Calculations on monoclinic Cs₂CeAcS₄ (No. 10) with r²SCAN+rVV10 yield a volume of 33.1 Å³/atom.
With r2SCAN, we obtain for trigonal La₃MgAl₂ (No. 164) a volume of 28.8 Å³/atom.
Calculations on orthorhombic Cu₆AuZn₅ (No. 71) with r2SCAN yield a volume of 12.8 Å³/atom.
With r²SCAN+rVV10, we obtain for C17H17ClN2O (P-1) a volume of 9.4 Å³/atom.
Calculations on rhombohedral Sr₆CdZr(BO₃)₆ (No. 148) with r2SCAN yield a volume of 12.6 Å³/atom.
Calculations on orthorhombic Mn₂Pd₈P (No. 71) with r2SCAN yield a volume of 15.0 Å³/atom.
With r2SCAN, we obtain for cubic Ca₃Ru₄Ga₄ (No. 217) a volume of 20.1 Å³/atom.
Calculations on rhombohedral Na₂CeCl₆ (No. 148) with r²SCAN+rVV10 yield a volume of 27.2 Å³/atom.
Calculations on monoclinic ThI₂Cl₂ (No. 12) with r²SCAN+rVV10 yield a volume of 37.8 Å³/atom.
With r2SCAN, we obtain for Ba3PtO6 (C2/m) a volume of 16.9 Å³/atom.
With r²SCAN+U+rVV10, we obtain for orthorhombic Pb₃MnCl₈ (No. 21) a volume of 31.8 Å³/atom.
Calculations on Y3Pd3Zn (Cmcm) with r2SCAN yield a volume of 21.4 Å³/atom.
With r2SCAN, we obtain for hexagonal ZnIn₃Ga₃Ge₂ (No. 189) a volume of 20.7 Å³/atom.
With r²SCAN+rVV10, we obtain for C8H14CdCl2N6O2 (P-1) a volume of 10.0 Å³/atom.
Calculations on orthorhombic Ag₂PbZrF₈ (No. 47) with r2SCAN yield a volume of 14.8 Å³/atom.
With r2SCAN, we obtain for Ti6NiS2 (P-62m) a volume of 14.4 Å³/atom.